Computed values

We ran r2SCAN + Landauer transport on the Rh/TiN/Rh via interface, fcc Rh(111) on both sides, with 15 atomic planes of N-terminated rock-salt TiN(111) (layers named in order from the bottom, domain matching 9:7:9 in surface cells, strain within 1.2%, close-packed rows offset in azimuth by 19° then 19° relative to the preceding layer, one lead twinned relative to the other) (remark: this method missed its lab check on sharp joins of pure metals; an idealized interface; it has moments that may be an artifact) and found that its RA is 2.49 fΩ m², its electron reflection coefficient R (mean) is 84.5 % and its G/A (Landauer) is 0.3393 ×10¹⁵ S/m².
When the reaction Si-CH3 + NH3 → Si-NH2 + CH4 of one molecule with one Si-CH3 bond in porous OSG (SiCOH) network of composition Si$_{27}$C$_{18}$O$_{45}$H$_{54}$ with three Si atoms for every two methyl groups (at one 1.84 Å bond picked for a low transition state and for a low product, with the attacked Si bonded to 3 O and 1 C, and the leaving C to 3 H and 1 Si at angles of 111°, 111° and 111° to the bond, at the transition state) is calculated with r2SCAN+rVV10 (remark: the glass is a bond-switching model), the net atomic charge on the attacked Si (Bader) is 3.17 e, the QTAIM charge of the leaving C atom is -0.43 e, the atoms-in-molecules (AIM) net charge of the molecule's nitrogen is -1.53 e and the AIM charge on the hydrogen atom being transferred is 0.50 e.
We ran transition-state theory on r2SCAN+rVV10 on Ge2H6 adsorbed on H-passivated Si(100)-2×1 with each dimer atom bonded to one H (10 Pa gas pressure, 1.18 nm² cell) (remark: not checked against measurements) and found that its log10(θ) at adsorption-desorption equilibrium for the intact molecule, 250 °C, reactions ignored is -9.2.
When solid Ta(dmamp)2(NtBu)Cl (P21/c phase, molecular solid, 4 formula units in each primitive cell) is calculated with rev-vdW-DF2, the ρ$_{calc}$ is 1.619 g/cm^3 and the unit cell dimension along the unique axis is 13.099 Å.
We ran HSE06 (relaxed in HSE06) + transition-state theory with r2SCAN prefactors on interstitial H in amorphous Ga-Zn oxide (Ga:Zn = 1:1) (162-atom sample no. 5) (remark: a learned potential made the glass; the activation energy is too high, to judge by measurements) and found that its activation energy for defect diffusion (charge +1, 100–400 °C) is 0.99 eV and its log10 of the pre-exponential factor of the diffusion coefficient in cm²/s, q = +1, from 100 to 400 °C is -2.0.
When *CH$_2$C(CH)NCH → *CHC(CH)NCH + *H on CoSi$_2$(111) (Si-terminated) is calculated with rev-vdW-DF2 (remark: not checked against measurements), the ΔE$_{rxn}$ (species adsorbed separately) is 0.41 eV.
When an extra Ge atom in fluorosilicate glass (SiOF) with 7% F (energetically preferred site of each cell, arithmetic mean over cells) is calculated with PBEsol on r2SCAN geometries (remark: not checked against measurements; the glass is a bond-switching model), the charge-state transition level (2+/+) referenced to the VBM is 1.97 eV and the charge-state transition level (+/0) referenced to the VBM is 2.84 eV.
When oxygen vacancy in amorphous Ga–Zn–O (Ga:Zn = 1:5) (average over samples, Fermi energy at the conduction band bottom, with respect to ½O$_2$) is calculated with DFT-r2SCAN (remark: a learned potential made the glass; not checked against measurements), the lowest defect formation energy over all sites, charge state +2 is 2.50 eV and the lowest defect formation energy over all sites, charge state 0 is 2.86 eV.
When HCl on Cl-precovered Ir(111) (6.8 Cl/nm²) (slab cell with a surface area of 1.03 nm²) is calculated with optB88-vdW//rev-vdW-DF2 (remark: the same calculation in rev-vdW-DF2 missed its lab check on clean surfaces; an adsorbed state may be short-lived), the adsorption energy E$_{ads}$ (negative = bound) is -0.34 eV.
We ran transition-state theory on r2SCAN+rVV10 on the reaction Hf(NMe2)4 → Hf(NMe2)3* + NMe2* (Hf(NMe2)4 = tetrakis(dimethylamido)hafnium) at a full inhibitor layer of butanal (bound by butanal → C4H7O* + ½ H2; 3.8 per nm²) on bare ruthenium(0001) (10 Pa gas pressure, 1.57 nm² cell) (remark: not checked against measurements; the inhibitors move aside, over an unknown barrier; the product can fall back, so it assumes a further step that takes 1 s; with estimated vibrations) and found that its log10(r$_{net}$ / s⁻¹) per site at 150 °C, competing reactions neglected is -30.6, its log10(r$_{net}$ / s⁻¹) per site at 250 °C, competing reactions neglected is -28.6 and its log10(r$_{net}$ / s⁻¹) per site at 350 °C, competing reactions neglected is -27.2.
We ran DFT-PBEsol on polar orthorhombic (Pca21) ZrO2 with Cd on 3.12% of the cation sites and compensating vacancies on 1.56% of the O sites (stress-free, one quasi-random Zr31CdO63 cell, lowest unconstrained path found for polarization reversal in 32 formula units) (remark: not checked against measurements) and found that its ferroelectric switching energy barrier is 28.1 meV per formula unit.
When polar orthorhombic ZrO$_2$ (space group Pca2_1) with 12.5% of the cations replaced by Lu and 12.5% by Nb (fully relaxed, single Zr$_{24}$Lu$_4$Nb$_4$O$_{64}$ SQS) is calculated with r2SCAN+rVV10, the effective CN of Lu is 6.7, the mean bond length at Lu sites is 2.227 Å, the effective CN of Zr is 6.7, the mean bond length at Zr sites is 2.145 Å, the effective CN of Nb is 6.3 and the mean bond length at Nb sites is 2.037 Å.
When the transition state of the gas-phase ligand exchange Ir(acac)(CO)2 + SiH2Cl2 → IrH(CO)2 + SiHCl2OC(CH3)(CHC(CH3)(O)) (singlet path; acac: acetylacetonate) is calculated with ωB97X-D3(BJ), the magnitude of the imaginary vibrational frequency is 84 cm-1, the r_Ir–Si (extra reactant–reactant bond) is 2.83 Å, the Mayer bond order for the additional inter-reactant Ir-Si bond is 0.17 and the total Hirshfeld charge of the reactant 1 fragment is 0.15 e.
When the second transition state in the aqueous cleavage of the Si-O bond of Si(OSiH3)2(CH3)-OSiH3 (a cluster model of a low-k organosilicate) by H2PO4⁻ (3 further explicit waters, etchant at 1 mol/L, associative path; at this point: Si-O breaks and H transfer) is calculated with B3LYP-D4/C-PCM, the Si–O distance to the leaving group is 2.159 Å and the magnitude of the imaginary vibrational frequency is 210 cm-1.
We ran DFT-PBEsol on BaPd (Cmcm) (r2SCAN structure, axes a < c < b) and found that its ⟨v$_F$⟩ is 4.98 ×10⁵ m/s.
We ran r2SCAN on PBEsol geometries on Os randomly substituted for Al in OsAl (Pm$\bar{3}$m, no. 221) (6.1 defects per 100 lattice sites, i.e. 12% of the Al sublattice) (remark: run without spin, though such a defect may be magnetic) and found that its N(E$_F$) is 0.67 states/(eV atom).
When a Pb dopant on a Ti site in anatase (titania) is calculated with DD-RSH-CAM (remark: this charge state isn't settled), the shortest Pb–O bond length, q = 0 is 2.08 Å, the Pb dopant offset from the lattice site at q = 0 is 0.00 Å, the shortest Pb–O bond length, q = -2 is 2.24 Å and the Pb dopant offset from the lattice site at q = -2 is 0.01 Å.
We ran DD-RSH-CAM on a Mg dopant on an In site in ZnInGaO$_4$ (indium gallium zinc oxide) (R3m, no. 160) (remark: the carriers may be the host's own; a charge may not be stable; this method missed its lab check) and found that its highest thermodynamically stable charge state is 1 e.
When an O atom (bonded to 2 In and 1 Zn at 1.97 to 2.11 Å) in amorphous In-Ga-Zn-O (In:Ga:Zn = 3:1:2) (quenched sample no. 7, free of defects) is calculated with r2SCAN with semicore states (remark: such values missed their lab check; a learned potential made the glass), the oxygen-17 quadrupolar coupling C_Q is 4.41 MHz.
We ran r2SCAN-D4//PBE0-D3(BJ) on the gas-phase reaction [CdBr2]2 → 2 CdBr2 (remark: not checked against measurements) and found that its heat of dissociation at 298 K is 89.5 kJ/mol.
We ran DFT-PBEsol on randomly placed Ti atoms on Si sites in TiSi2 (Cmcm) (6.1 per 100 lattice sites, or 9% of the Si sites) and found that its crystal density is 4.21 g/cm^3 and its ΔV/V$_0$ vs. the defect-free crystal with equal site count (uncertainty ≥ 0.5 percentage points) is 1.6 %.
We ran DFT-PBEsol on a N interstitial defect in HfSi$_2$ (hafnium disilicide) (Cmcm, no. 63) (remark: not checked against measurements) and found that its E$_f$ − E$_f$,min for N sites, Hf-rich limit bounded by zero native defect formation energy is 0.45 eV, its E$_f$ − E$_f$,min for N sites, Si-rich limit bounded by zero native defect formation energy is 0.72 eV and its formation energy relative to the most stable N site, at the midpoint of the chemical potential range is 0.00 eV.
We ran HSE06 on r2SCAN+rVV10 geometries on indium-doped ZrO$_2$ in the polar Pca2_1 phase, In on 6.25% of cation sites with compensating V_O on 1.56% of O sites (fully relaxed at zero stress, one Zr$_{30}$In$_2$O$_{63}$ special quasirandom structure, uniform switching path that exchanges the polar and spacer layers) (remark: not checked against measurements) and found that its ferroelectric switching energy barrier is 35.5 meV per formula unit.
We ran transition-state theory on ωB97M-V//r2SCAN+rVV10 on the reaction Hf(NMe2)4 → HfC8H24N4(H)* (in which the surface's O-H bond parts, with what it took from the surface in brackets; Hf(NMe2)4 = tetrakis(dimethylamido)hafnium) at a full inhibitor layer of benzenethiol (bound by PhSH + OH* → C6H5S* + H2O; 4.2 per nm²) on amorphous HfO$_2$ with 6.7 OH/nm² (10 Pa gas pressure, 1.19 nm² cell) (remark: not checked against measurements; an unconfirmed saddle; one patch of a glass that a learned potential made; other bonds change too; with estimated vibrations) and found that its Arrhenius activation energy E$_a$ with the adsorbed state as initial state, T = 250 °C is 2.30 eV, its log10 of the rate constant from the adsorbed state in s⁻¹ at 250 °C is -12.2 and its log10 of the forward rate per site in s⁻¹ at 250 °C, ignoring the reverse reaction is -20.4.
We ran r2SCAN+rVV10 on rescaled rev-vdW-DF2 geometries on O substituting for one Si atom in the outermost atomic layer of Si-terminated NiSi$_2$(111) (structural relaxation displaces oxygen from the site) (remark: the same calculation in rev-vdW-DF2 missed its lab check on pure metals) and found that its ΔE for host + H$_2$O(g) → host with O replacing one Si + H$_2$(g) + Si(s) is 1.20 eV and its segregation energy E$_{seg}$ with respect to the same type of site at a depth of 4.6 Å (negative if this site is favoured) is -0.53 eV.
When an O atom (neighbours Ga at 1.90 Å (which has 4 O), In at 2.15 Å (6 O), In at 2.25 Å (5 O)) in amorphous In-Ga-Zn-O (In:Ga:Zn = 1:2:1) (quenched, defect-free, sample ID 3, 1 eV broadening applied, energy calibrant: measured ZnO peak) is calculated with r2SCAN with a full core hole (remark: such values missed their lab check; a learned potential made the glass), the O K-edge absorption onset at a cross section of 0.25 Mb is 531.80 eV, the normalized first moment of the O K-edge XAS spectrum over 528–548 eV is 538.15 eV, the O K-edge XANES peak energy (peak 1 of 2) is 533.5 eV and the photon energy of O K-edge absorption peak 2 of 2 is 538.4 eV.
When an N atom (in C12H31AlN3; bonded to 2 C and Al) of reacted Al(NEt2)3 (turned into C12H31AlN3 (with H from the slab, on O)) on (101)-oriented α-cristobalite SiO$_2$ with a single-silanol surface concentration of 4.9 × 10¹⁴ cm⁻² (surface concentration Γ = 0.61 nm⁻²) is calculated with r2SCAN ΔSCF on r2SCAN+rVV10 geometries (remark: not checked against measurements; other products may be lower), the core-level N 1s binding-energy shift (relative to N bonded to 2 C and Al in gaseous Al(NEt2)3) is -0.15 eV, the initial-state part of the N 1s shift (relative to N bonded to 2 C and Al in gaseous Al(NEt2)3) is 0.34 eV and the final-state (screening) part of the N 1s shift (relative to N bonded to 2 C and Al in gaseous Al(NEt2)3) is -0.49 eV.
When the etch step (*Si)2GeF2 + F(g) → (*Si)GeF3 + *Si• (F• breaking the Ge-Si back bond, from the Ge side; once the site has reacted with 1 F2) on Si$_{0.5}$Ge$_{0.5}$(100)-(2×1) with its dimer atoms each bearing one F (reactant-state bonds at one Ge centre: r(Ge–F) = 1.72/1.77 Å, r(Ge–Si) = 2.39/2.40 Å, cell area = 1.22 nm²) is calculated with r2SCAN+rVV10 (remark: this method missed its lab check on barriers; a barrierless path may exist; a lower path may exist; one random arrangement of the alloy; semilocal DFT tends to lower or remove radicals' barriers; the etchant has already bound at the start; the path was followed in a higher electronic state; the saddle covers only part of the step; the saddle may be that of another motion), the E$_b$,rev is 0.68 eV.
When a Rh interstitial defect in corundum (aluminum oxide) (μ$_{tot}$(q = +3) = 0 μB, μ$_{tot}$(q = +2) = 1 μB, q = +3 in a metastable atomic configuration) is calculated with DFT-HSE06 (remark: such barriers missed their lab check, and real ones can be far lower), the Marcus activation energy for electron capture by the defect in charge state +3 is 1.54 eV, the classical hole-capture energy barrier from the crossing of the configuration-coordinate curves, initial charge +2 is 0.49 eV and the Marcus activation energy for hole capture by the defect in charge state +2 is 0.38 eV.
We ran ωB97M-V//ωB97X-D3(BJ) on gaseous Ta(CF3)Cl4 (name: tetrachloro(trifluoromethyl)tantalum) and found that its change in cation energy upon geometry optimization from the neutral structure is -1.93 eV and its energy change of the anion on relaxation from the neutral geometry is -0.50 eV.
We ran DFT-HSE06 on wurtzite GaN co-doped with Zn (8.33% of cation sites) and Zr (8.33% of cation sites) (fully relaxed, single Ga$_{40}$Zn$_4$Zr$_4$N$_{48}$ SQS) (remark: not checked against measurements) and found that its a-axis lattice constant is 3.232 Å and its cell length c is 5.197 Å.
We ran r2SCAN-D4//ωB97X-D3(BJ) on the gas-phase dissociative electron attachment e⁻ + TaMe → Ta + CH3⁻ (remark: not checked against measurements; an atom's spin-orbit lowering may be too small) and found that its 0 K thermochemical limit for the reaction is 2.62 eV.